crystal & symmetry & system & method & remark & result & observed \\
\hline
Cu$_{2}$InAlO$_{4}$ & C2/m & +1% uniaxial strain along [100] & DFT (PBEsol) & doubtful & hole mass (harmonic mean over directions) 3.014 m_e; uniaxial stress, positive in tension 2.900 GPa & - \\
MgCdZn2O4 & Amm2 & -1.2% biaxial strain in the (001) plane & PBEsol+D3(BJ) & - & hole mass (harmonic mean over directions) 0.459 m_e & - \\
MgCd3Zn4O8 & Pm & - & DFT (PBE) & - & hole mass (harmonic mean over directions) 0.350 m_e & - \\
Ba$_{2}$ZrTiO$_{6}$ & P4/mmm & +1% biaxial strain in the (110) plane & DFT (r2SCAN) & doubtful & hole mass (harmonic mean over directions) 1.377 m_e & - \\
hexagonal diamond (C) & - & at 4 GPa & GFN1-xTB (tight binding) & - & hole mass (harmonic mean over directions) 0.547 m_e & C (diamond, Fd-3m) at ambient pressure: hole mass 1.1 m_e (300 K) \\
Ge$_{4}$InBi$_{3}$Te$_{10}$ & Pm & - & LAK & doubtful: the gap is so narrow that the bands may be inverted & hole mass (harmonic mean over directions) 0.174 m_e & - \\
MoSeTe & P-6m2 & - & DFT (PBEsol) & doubtful: the gap is so narrow that the bands may be inverted & hole mass (harmonic mean over directions) 0.984 m_e & - \\
ScCl$_{3}$ & R-3 & +4.5% biaxial strain in the (0001) plane & DFT (LDA) & - & hole mass (harmonic mean over directions) 0.980 m_e; energy relative to the unstrained cell 13.70 meV/atom; mean in-plane stress, positive in tension 2.421 GPa & - \\
YInN$_{2}$ & R-3m & on the lattice of ScInN2 & TPSS & doubtful & hole mass (harmonic mean over directions) 0.409 m_e & - \\
ordered Mg$_{0.75}$Zn$_{0.25}$S & C2/m & +2.4% biaxial strain in the (010) plane, other dimensions held & LAK & - & hole mass (harmonic mean over directions) 0.748 m_e & - \\
ordered Cd$_{0.5}$Zn$_{0.5}$Se & P3m1 & +0.5% uniaxial strain along [0001] & DFT (PBEsol) & - & hole mass (harmonic mean over directions) 0.187 m_e; energy relative to the unstrained cell 0.148 meV/atom; uniaxial stress, positive in tension 0.468 GPa & - \\
Sc$_{2}$Si$_{3}$N$_{4}$O$_{3}$ & P-42$_{1}$m & - & AM05 & - & hole mass (harmonic mean over directions) 1.886 m_e & - \\